First-principles data

[r2SCAN meta-GGA] CuNiGe3O8 (space group Cm), (100) biaxial strain, ε = -1.5%: largest on-site spin moment = 1.675 Bohr magnetons, avg. in-plane stress (+ = tension) = -6.895 GPa
[TASK] Tl2PdCl3Br (space group Amm2), +0.8% uniaxial strain parallel to [001]: calculated minimum vertical band gap = 1.901 eV
[WC] AgNiSn (space group P4/nmm) (remark: doubtful: it includes the strain energy of another functional's geometry): ΔEf = -0.05 eV/atom
[PET-OMat-S (machine-learned potential)] AlBN2 (space group P-4m2), -1.5% uniaxial strain parallel to [100]: average volume per atom = 8.0 Å³ per atom
[evGW0@r²SCAN] Ba2ZrGeO6 (space group Fm-3m), on the lattice of Ba2ZrSnO6: calculated minimum vertical band gap = 5.191 eV
[GGA-PBEsol] ordered Cd0.5Zn0.5O (space group P-4m2) (remark: without LO-TO splitting): maximum zone-center phonon frequency (no LO-TO splitting) = 495 cm-1
[GGA-PBEsol] Sr2ZnAl6 (space group C2/m) (remark: without LO-TO splitting): maximum zone-center phonon frequency (no LO-TO splitting) = 325 cm-1
[rev-vdW-DF2] Ta2IrAl3 (space group P6_3/mmc): average DOS within approximately ±0.4 eV of the Fermi level = 0.521 states/eV per atom
[GGA-PBEsol] InGaAl4P2Sb4 (space group Cm) (remark: without LO-TO splitting): maximum zone-center phonon frequency (no LO-TO splitting) = 423 cm-1
[HSE06 hybrid DFT] Zr2N2O (space group I4/mmm): calculated minimum vertical band gap = 3.073 eV
[RS-DDH] Al3As2Sb (space group P3m1), (0001) biaxial strain, ε = +2%: calculated bandgap energy = 1.16 eV
[HSE06 hybrid DFT] YZnGa2Al4 (space group P4/mmm): average DOS within approximately ±0.2 eV of the Fermi level = 0.387 states/eV per atom